Computed values

Task: estimate the r2SCAN result for interstitial chromium (Cr_i) diffusion in wurtzite AlN (path: the lowest for long-range travel within one plane, charge +3) (remark: a rival form or path lies close; the supercell may bias an open shell's anisotropy; not checked against measurements).
Answer: Em(ΔV/V0 = -1.5%, hydrostatic strain) 2.527 eV, Em(ΔV/V0 = +1.5%, hydrostatic strain) 2.372 eV, activation energy for migration under -2% biaxial strain in the (001) plane 2.516 eV, activation energy for migration under +2% biaxial strain in the (001) plane 2.345 eV, migration energy at -1% strain under uniaxial stress along [100], most favorable orientation 2.416 eV and migration energy at +1% strain under uniaxial stress along [100], most favorable orientation 2.358 eV

Task: estimate the r2SCAN result for P migration by the vacancy mechanism in zinc-blende GaAs (F-43m) (path: the lowest for long-range travel, on As's site, paired with a vacancy of As, charge +1) (remark: a rival form or path lies close; this method missed its lab check).
Answer: Em(ΔV/V0 = -1.5%, hydrostatic strain) 2.585 eV, Em(ΔV/V0 = +1.5%, hydrostatic strain) 2.497 eV, Em at -2% biaxial (001) in-plane strain, most favourable orientation 2.209 eV, Em at +2% biaxial (001) in-plane strain, most favourable orientation 2.259 eV, migration energy at -1% strain under uniaxial stress along [110], most favorable orientation 2.500 eV and migration energy at +1% strain under uniaxial stress along [110], most favorable orientation 2.486 eV

Q: What does r2SCAN give for interstitial silver (Ag_i) diffusion in monoclinic ZrO2 (path: the lowest for long-range travel, charge +1) (remark: a rival form or path lies close; not checked against measurements)?
A: The Em(ΔV/V0 = -1.5%, hydrostatic strain) is 2.452 eV, the Em(ΔV/V0 = +1.5%, hydrostatic strain) is 2.268 eV, the activation energy for migration under -2% biaxial strain in the (001) plane is 2.607 eV, the Em under [100] uniaxial stress at -1% strain is 2.390 eV and the Em under [100] uniaxial stress at +1% strain is 2.336 eV.

Task: estimate the r2SCAN result for interstitial helium (He_i) diffusion in low quartz (SiO2) (path: the lowest for long-range travel along one line, charge 0) (remark: a loosely converged saddle; an unconfirmed saddle; not checked against measurements).
Answer: Em(ΔV/V0 = -1.5%, hydrostatic strain) 0.247 eV, Em(ΔV/V0 = +1.5%, hydrostatic strain) 0.243 eV, activation energy for migration under -2% biaxial strain in the (001) plane 0.272 eV, activation energy for migration under +2% biaxial strain in the (001) plane 0.213 eV and migration energy at +1% strain under uniaxial stress along [100], most favorable orientation 0.220 eV

Task: estimate the PBEsol result for diffusion of the Mo_Ti-v_Ti complex in α-Ti (path: the lowest for long-range travel) (remark: a rival form or path lies close; this method missed its lab check).
Answer: Em(ΔV/V0 = -1.5%, hydrostatic strain) 0.367 eV, Em(ΔV/V0 = +1.5%, hydrostatic strain) 0.401 eV, activation energy for migration under -2% biaxial strain in the (001) plane 0.294 eV, activation energy for migration under +2% biaxial strain in the (001) plane 0.504 eV, migration energy at -1% strain under uniaxial stress along [100], most favorable orientation 0.403 eV and migration energy at +1% strain under uniaxial stress along [100], most favorable orientation 0.484 eV

Q: What does r2SCAN give for interstitial hydrogen (H_i) diffusion in wurtzite GaN (path: the lowest for long-range travel within one plane, charge +1) (remark: a rival form or path lies close; not checked against measurements)?
A: The Em(ΔV/V0 = -1.5%, hydrostatic strain) is 0.928 eV, the Em(ΔV/V0 = +1.5%, hydrostatic strain) is 1.088 eV, the activation energy for migration under -2% biaxial strain in the (001) plane is 0.819 eV, the activation energy for migration under +2% biaxial strain in the (001) plane is 1.166 eV, the migration energy at -1% strain under uniaxial stress along [100], most favorable orientation is 0.909 eV and the migration energy at +1% strain under uniaxial stress along [100], most favorable orientation is 1.004 eV.

Task: estimate the r2SCAN result for interstitial helium (He_i) diffusion in monoclinic HfO2 (path: the lowest for long-range travel within one plane, charge 0) (remark: not checked against measurements).
Answer: Em(ΔV/V0 = -1.5%, hydrostatic strain) 1.814 eV, Em(ΔV/V0 = +1.5%, hydrostatic strain) 1.642 eV, activation energy for migration under -2% biaxial strain in the (001) plane 1.888 eV, activation energy for migration under +2% biaxial strain in the (001) plane 1.511 eV, Em under [100] uniaxial stress at -1% strain 1.788 eV and Em under [100] uniaxial stress at +1% strain 1.685 eV

Task: estimate the r2SCAN result for diffusion of the B_C-v_C complex in 4H-SiC (P63mc, #186) (path: the lowest for long-range travel within one plane, charge -1) (remark: a rival form or path lies close; not checked against measurements).
Answer: Em(ΔV/V0 = -1.5%, hydrostatic strain) 4.246 eV, Em(ΔV/V0 = +1.5%, hydrostatic strain) 4.173 eV, activation energy for migration under -2% biaxial strain in the (001) plane 4.585 eV, activation energy for migration under +2% biaxial strain in the (001) plane 3.918 eV, migration energy at -1% strain under uniaxial stress along [100], most favorable orientation 4.174 eV and migration energy at +1% strain under uniaxial stress along [100], most favorable orientation 4.096 eV

Q: What does r2SCAN give for P migration by the interstitial mechanism in zinc-blende ZnS (F-43m) (path: the lowest for long-range travel, charge -1) (remark: a rival form or path lies close; not checked against measurements)?
A: The Em(ΔV/V0 = -1.5%, hydrostatic strain) is 0.825 eV, the Em(ΔV/V0 = +1.5%, hydrostatic strain) is 0.818 eV, the Em at -2% biaxial (001) in-plane strain, most favourable orientation is 0.769 eV, the Em at +2% biaxial (001) in-plane strain, most favourable orientation is 0.740 eV, the migration energy at -1% strain under uniaxial stress along [110], most favorable orientation is 0.813 eV and the migration energy at +1% strain under uniaxial stress along [110], most favorable orientation is 0.857 eV.

Task: estimate the PBEsol result for Mg migration by the vacancy mechanism in theta-TaN (P-6m2) (path: the lowest for long-range travel within one plane, on Ta's site, paired with a vacancy of Ta) (remark: not checked against measurements).
Answer: Em(ΔV/V0 = -1.5%, hydrostatic strain) 3.128 eV, Em(ΔV/V0 = +1.5%, hydrostatic strain) 3.121 eV, activation energy for migration under -2% biaxial strain in the (001) plane 3.168 eV, activation energy for migration under +2% biaxial strain in the (001) plane 3.012 eV, migration energy at -1% strain under uniaxial stress along [100], most favorable orientation 3.079 eV and migration energy at +1% strain under uniaxial stress along [100], most favorable orientation 3.083 eV

Task: estimate the PBEsol result for interstitial boron (B_i) diffusion in C54-TiSi2 (path: the lowest for long-range travel along one line) (remark: not checked against measurements).
Answer: Em(ΔV/V0 = -1.5%, hydrostatic strain) 1.841 eV, Em(ΔV/V0 = +1.5%, hydrostatic strain) 1.706 eV, activation energy for migration under -2% biaxial strain in the (001) plane 2.043 eV, activation energy for migration under +2% biaxial strain in the (001) plane 1.541 eV, Em under [100] uniaxial stress at -1% strain 1.819 eV and Em under [100] uniaxial stress at +1% strain 1.731 eV

Task: estimate the r2SCAN result for interstitial lithium (Li_i) diffusion in bixbyite In2O3 (Ia-3, #206) (path: the lowest for long-range travel, charge +1) (remark: not checked against measurements).
Answer: Em(ΔV/V0 = -1.5%, hydrostatic strain) 0.454 eV, Em(ΔV/V0 = +1.5%, hydrostatic strain) 0.471 eV, Em at -2% biaxial (001) in-plane strain, most favourable orientation 0.438 eV, Em at +2% biaxial (001) in-plane strain, most favourable orientation 0.454 eV, migration energy at -1% strain under uniaxial stress along [110], most favorable orientation 0.438 eV and migration energy at +1% strain under uniaxial stress along [110], most favorable orientation 0.451 eV

Task: estimate the PBEsol result for copper vacancy migration in fcc Cu (path: a nearest-neighbour hop) (remark: this method missed its lab check).
Answer: Em(ΔV/V0 = -1.5%, hydrostatic strain) 0.832 eV, Em(ΔV/V0 = +1.5%, hydrostatic strain) 0.782 eV, Em at -2% biaxial (111) in-plane strain, most favourable orientation 0.842 eV, Em at +2% biaxial (111) in-plane strain, most favourable orientation 0.744 eV, migration energy at -1% strain under uniaxial stress along [100], most favorable orientation 0.779 eV and migration energy at +1% strain under uniaxial stress along [100], most favorable orientation 0.747 eV

Task: estimate the r2SCAN result for interstitial tin (Sn_i) diffusion in diamond cubic Si (Fd-3m, #227) (path: the lowest for long-range travel, charge +2) (remark: this method missed its lab check).
Answer: Em(ΔV/V0 = -1.5%, hydrostatic strain) 1.309 eV, Em(ΔV/V0 = +1.5%, hydrostatic strain) 1.341 eV, Em at -2% biaxial (001) in-plane strain, most favourable orientation 1.309 eV, Em at +2% biaxial (001) in-plane strain, most favourable orientation 1.342 eV, migration energy at -1% strain under uniaxial stress along [110], most favorable orientation 1.303 eV and migration energy at +1% strain under uniaxial stress along [110], most favorable orientation 1.293 eV

Task: estimate the r2SCAN result for Cu migration by the interstitial mechanism in rutile SnO2 (P42/mnm) (path: the lowest for long-range travel along one line, charge +2) (remark: the supercell may bias an open shell's anisotropy; not checked against measurements).
Answer: Em(ΔV/V0 = -1.5%, hydrostatic strain) 0.332 eV, Em(ΔV/V0 = +1.5%, hydrostatic strain) 0.302 eV, activation energy for migration under -2% biaxial strain in the (001) plane 0.357 eV, activation energy for migration under +2% biaxial strain in the (001) plane 0.276 eV, migration energy at -1% strain under uniaxial stress along [100], most favorable orientation 0.353 eV and migration energy at +1% strain under uniaxial stress along [100], most favorable orientation 0.344 eV

Task: estimate the PBEsol result for interstitial fluorine (F_i) diffusion in hcp Ru (path: the lowest for long-range travel along one line) (remark: a rival form or path lies close; this method missed its lab check).
Answer: Em(ΔV/V0 = -1.5%, hydrostatic strain) 0.485 eV, Em(ΔV/V0 = +1.5%, hydrostatic strain) 0.489 eV, activation energy for migration under -2% biaxial strain in the (001) plane 1.114 eV, activation energy for migration under +2% biaxial strain in the (001) plane 0.011 eV, Em under [100] uniaxial stress at -1% strain 0.590 eV and Em under [100] uniaxial stress at +1% strain 0.388 eV

Task: estimate the r2SCAN result for interstitial platinum (Pt_i) diffusion in α-Ge (path: the lowest for long-range travel, charge 0) (remark: this method missed its lab check).
Answer: Em(ΔV/V0 = -1.5%, hydrostatic strain) 0.485 eV, Em(ΔV/V0 = +1.5%, hydrostatic strain) 0.522 eV, Em at -2% biaxial (001) in-plane strain, most favourable orientation 0.443 eV, Em at +2% biaxial (001) in-plane strain, most favourable orientation 0.503 eV, migration energy at -1% strain under uniaxial stress along [110], most favorable orientation 0.466 eV and migration energy at +1% strain under uniaxial stress along [110], most favorable orientation 0.488 eV

Task: estimate the r2SCAN result for interstitial carbon (C_i) diffusion in quartz-type GeO2 (path: the lowest for long-range travel along one line, charge 0) (remark: a rival form or path lies close; not checked against measurements).
Answer: Em(ΔV/V0 = -1.5%, hydrostatic strain) 2.845 eV, Em(ΔV/V0 = +1.5%, hydrostatic strain) 2.798 eV, activation energy for migration under -2% biaxial strain in the (001) plane 3.054 eV, activation energy for migration under +2% biaxial strain in the (001) plane 2.607 eV, migration energy at -1% strain under uniaxial stress along [100], most favorable orientation 2.866 eV and migration energy at +1% strain under uniaxial stress along [100], most favorable orientation 2.794 eV

Task: estimate the r2SCAN result for diffusion of the Ti_Mg-v_Mg complex in periclase (MgO) (path: the lowest for long-range travel, charge 0) (remark: a rival form or path lies close; not checked against measurements).
Answer: Em(ΔV/V0 = -1.5%, hydrostatic strain) 3.251 eV, Em(ΔV/V0 = +1.5%, hydrostatic strain) 2.995 eV, Em at -2% biaxial (001) in-plane strain, most favourable orientation 3.302 eV, Em at +2% biaxial (001) in-plane strain, most favourable orientation 2.808 eV, migration energy at -1% strain under uniaxial stress along [110], most favorable orientation 3.130 eV and migration energy at +1% strain under uniaxial stress along [110], most favorable orientation 2.965 eV

Task: estimate the r2SCAN result for interstitial boron (B_i) diffusion in wurtzite ZnO (P63mc, #186) (path: the lowest for long-range travel within one plane, charge +3) (remark: not checked against measurements).
Answer: Em(ΔV/V0 = -1.5%, hydrostatic strain) 1.187 eV, Em(ΔV/V0 = +1.5%, hydrostatic strain) 1.284 eV, activation energy for migration under -2% biaxial strain in the (001) plane 1.107 eV, activation energy for migration under +2% biaxial strain in the (001) plane 1.335 eV, migration energy at -1% strain under uniaxial stress along [100], most favorable orientation 1.221 eV and migration energy at +1% strain under uniaxial stress along [100], most favorable orientation 1.256 eV

Q: What does r2SCAN give for interstitial sulfur (S_i) diffusion in alpha-Al2O3 (path: the lowest for long-range travel, charge -2) (remark: a rival form or path lies close; not checked against measurements)?
A: The Em(ΔV/V0 = -1.5%, hydrostatic strain) is 2.367 eV, the Em(ΔV/V0 = +1.5%, hydrostatic strain) is 2.452 eV, the activation energy for migration under -2% biaxial strain in the (001) plane is 2.284 eV, the activation energy for migration under +2% biaxial strain in the (001) plane is 2.494 eV, the migration energy at -1% strain under uniaxial stress along [100], most favorable orientation is 2.341 eV and the migration energy at +1% strain under uniaxial stress along [100], most favorable orientation is 2.412 eV.

Q: What does PBEsol give for In migration by the vacancy mechanism in Al (Fm-3m) (path: the lowest for long-range travel, on Al's site, paired with a vacancy of Al) (remark: this method missed its lab check)?
A: The Em(ΔV/V0 = -1.5%, hydrostatic strain) is 0.728 eV, the Em(ΔV/V0 = +1.5%, hydrostatic strain) is 0.670 eV, the Em at -2% biaxial (111) in-plane strain, most favourable orientation is 0.741 eV, the Em at +2% biaxial (111) in-plane strain, most favourable orientation is 0.668 eV, the migration energy at -1% strain under uniaxial stress along [100], most favorable orientation is 0.681 eV and the migration energy at +1% strain under uniaxial stress along [100], most favorable orientation is 0.662 eV.

Task: estimate the r2SCAN result for interstitial arsenic (As_i) diffusion in sinoite (Si2N2O) (path: the lowest for long-range travel along one line, charge -1) (remark: a rival form or path lies close; it may have changed its form; not checked against measurements).
Answer: Em(ΔV/V0 = -1.5%, hydrostatic strain) 0.917 eV, activation energy for migration under -2% biaxial strain in the (001) plane 1.054 eV and activation energy for migration under +2% biaxial strain in the (001) plane 0.580 eV

Q: What does RPBE give for Zn migration by the vacancy mechanism in hcp Co (P63/mmc) (path: the lowest for long-range travel within one plane, on Co's site, paired with a vacancy of Co) (remark: a rival form or path lies close; this method missed its lab check)?
A: The Em(ΔV/V0 = -1.5%, hydrostatic strain) is 0.946 eV, the Em(ΔV/V0 = +1.5%, hydrostatic strain) is 0.883 eV, the activation energy for migration under -2% biaxial strain in the (001) plane is 0.998 eV, the activation energy for migration under +2% biaxial strain in the (001) plane is 0.782 eV, the migration energy at -1% strain under uniaxial stress along [100], most favorable orientation is 0.889 eV and the migration energy at +1% strain under uniaxial stress along [100], most favorable orientation is 0.876 eV.